RPBE ΔSCF on r2SCAN+rVV10 geometries run on bare Ru(0001), surface Ru atom (bonded to 9 Ru, and to N of the adsorbate; 0.1 Å above the adsorbate-free surface's top heavy atom; one of 3 alike) beside intact adsorbed Ta(NtBu)(NEt2)3, coverage 0.63 per nm² (remark: its lab check passed, but had no case like this) finished: Ru 3d5/2 BE (vs. EF, one-point calibration to experiment) = 279.81 eV, XPS chemical shift of Ru 3d5/2 from the substrate component = -0.19 eV
r2SCAN ΔSCF on r2SCAN+rVV10 geometries run on clean (110)-oriented RuAl surface, surface Ru atom (bonded to 6 Al and 4 Ru, and to N of the adsorbate; 0.1 Å above the adsorbate-free surface's top heavy atom) beside intact adsorbed EtNH2, coverage 1.00 per nm² (remark: its lab check passed, but had no case like this; its calibration, in a metal, may not carry over) finished: Ru 3d5/2 BE (vs. EF, one-point calibration to experiment) = 278.88 eV
RPBE ΔSCF on r2SCAN+rVV10 geometries run on bare Mo(110), Ru atom (bonded to 7 C, and to 3 Mo of the surface) of intact adsorbed (2,4-dimethylpentadienyl)(ethylcyclopentadienyl)ruthenium, coverage 0.89 per nm² (remark: its lab check passed, but had no case like this; partly dissociated, with a bond stretched by over 18%; its calibration, in a metal, may not carry over; less sure for a transition metal in a compound) finished: Ru 3d5/2 BE (vs. EF, one-point calibration to experiment) = 279.89 eV